DFT results

Calculations on RbSr2BiO5 in Immm, #71 with DFT-PBEsol yield an effective mass of electrons of 0.54 m_e.
With DFT (r2SCAN), we obtain for NaLiWO4 in I-4, #82 (remark: doubtful) an effective mass of electrons of 2.21 m_e.
With DFT (r2SCAN), we obtain for ordered In0.125Ga0.375Al0.5Sb in R3m, #160 an effective mass of electrons of 0.06 m_e.
With DFT-PBEsol, we obtain for LiSeAsS in Cm (-0.5% biaxial strain in the (100) plane) an effective mass of electrons of 0.09 m_e.
With r2SCAN+D3(BJ), we obtain for Al2Se3S2 in Cm, #8 (+2% uniaxial deformation along [010], cell otherwise fixed) an effective mass of electrons of 0.66 m_e.
Calculations on Sn3PtS6Se2 in P3m1, #156 with r2SCAN+D3(BJ) yield an effective mass of electrons of 0.54 m_e.
Calculations on barium indate in Ima2, #46 (under biaxial strain of -0.5% in the (001) plane) with DFT (r2SCAN) yield an effective mass of electrons of 0.28 m_e.
Calculations on PbGe2Cl6 in C2/m, #12 (-1% strain applied along the [100] axis) with hybrid DFT (HSE06) yield an effective mass of electrons of 0.52 m_e.
With DFT-PBEsol, we obtain for BaBiBS4 in C2/m (remark: doubtful) an effective mass of electrons of 0.50 m_e.
With rVV10, we obtain for C7H6N4Se3 in P-1 (on the lattice of C7H6N4S3) (remark: doubtful) an effective mass of electrons of 1.68 m_e.
Calculations on Be2AlGaSi2P6 in P1 with hybrid DFT (HSE06) (remark: doubtful) yield an effective mass of electrons of 0.32 m_e.
With SCAN+rVV10, we obtain for C3H12TlN in R3m (at 3 GPa) (remark: doubtful) an effective mass of electrons of 2.33 m_e.
Calculations on magnesium cyanamide in R-3m, #166 (under biaxial strain of -1.5% in the (11-20) plane) with hybrid DFT (HSE06) (remark: doubtful) yield an effective mass of electrons of 0.87 m_e.
Calculations on CaIn2SiO6 in Cc with DFT (r2SCAN) yield an effective mass of electrons of 0.37 m_e.
Calculations on NaHgSe in C2/m (+1% uniaxial strain along [001]) with hybrid DFT (HSE06) (remark: doubtful) yield an effective mass of electrons of 0.35 m_e.
Calculations on BaLaBS4 in C2/m with vdW-DF-C09 yield an effective mass of electrons of 0.82 m_e.
With r2SCAN+D3(BJ), we obtain for C12H12S4 in P21/c (at 4 GPa) an effective mass of electrons of 5.63 m_e.
Calculations on NiTaF6 in C2/m, #12 with rev-vdW-DF2 (remark: doubtful) yield an effective mass of electrons of 2.82 m_e.
Calculations on C2H4P4 in Cc, #9 (under 3 GPa) with HSEsol yield an effective mass of electrons of 0.56 m_e.
Calculations on strontium hexafluoroplumbate in R-3, #148 with DFT-PBEsol yield an effective mass of electrons of 0.65 m_e.
With r2SCAN+D3(BJ)+SOC, we obtain for pyrite platinum pernitride an effective mass of electrons of 0.44 m_e.
Calculations on ordered Hg0.75Mg0.25S in Amm2, #38 with DFT (r2SCAN) yield an effective mass of electrons of 0.07 m_e.
With vdW-DF-cx, we obtain for C32H30O8S2 in P-1, #2 (remark: doubtful: the result may have an error that comes from the set-up or the analysis) an effective mass of electrons of 4.34 m_e.
With TASK, we obtain for MgCd3Se2Te2 in Cmm2 an effective mass of electrons of 0.18 m_e.